| Formula | System | Theory | Remark | Mean energy of the majority-spin W d level in the conduction band (above the valence band edge) [eV] | Bottom of the majority-spin W d level in the conduction band (above the valence band edge) [eV] | Top of the majority-spin W d level in the conduction band (above the valence band edge) [eV] | Filling of the majority-spin W d level in the conduction band [%] | Share on W of the majority-spin W d level in the conduction band [%] |
|---|---|---|---|---|---|---|---|---|
| Zn2SnO4 (P4122):W_Zn 6.25%, 1.5×10²¹ cm⁻³ | r2SCAN cell dimensions of the dopant-free crystal, periodic neutral dopants on 6-coordinate sites with O ligands, local point group 2, spin-orbit effects excluded | r2SCAN meta-GGA | not checked against measurements | 2.65 | 2.37 | 2.82 | 100 | 76 |